Calculated properties

trigonal GeICl (P3m1) by HSE => calculated least direct gap 3.23 eV
orthorhombic Be3Tl2S4 (C222) by HSE => calculated least direct gap 1.83 eV
monoclinic potassium azide (C2/m) by HSE => calculated least direct gap 5.57 eV
monoclinic AgBI4 (Cc) by r²SCAN => calculated least direct gap 2.96 eV
tetragonal CrSO4F (I-4) by r²SCAN+U => calculated least direct gap 2.90 eV
MgMoO4 (C2/m) by GGA-PBE => calculated least direct gap 4.08 eV
monoclinic Ti2CeO6 (C2/c) by HSE => calculated least direct gap 3.22 eV [experiment: Ti2CeO6 (C2/m): band gap 2.7 eV]
rhombohedral Li3K2AsTe (R-3m) by HSE => calculated least direct gap 0.54 eV